First-principles data

At the PET-OMat-S (machine-learned potential) level, SbS in #194 shows an arithmetic mean of the Voigt and Reuss shear moduli of 21.63 GPa, a Young's modulus (Voigt–Reuss–Hill average) of 58.50 GPa, a C11 of 79.75 GPa, a C12 of 54.39 GPa, a C13 of 41.78 GPa and a C33 of 185.6 GPa.
According to SevenNet-0 (machine-learned potential), RuMn₄Zr₅ in #123 has an arithmetic mean of the Voigt and Reuss shear moduli of 17.15 GPa, a Young's modulus (Voigt–Reuss–Hill average) of 49.75 GPa, a C11 of 219.2 GPa, a C12 of 143.6 GPa, a C13 of 142.7 GPa and a C33 of 219.0 GPa.